Computed values

Compound; Symmetry; Method; Computed band gap [eV]; observed
α-cristobalite SiO₂; P4₁2₁2, #92; hybrid DFT (HSE06); 7.36; SiO2 (phase not stated): band gap 9.0 eV (indirect)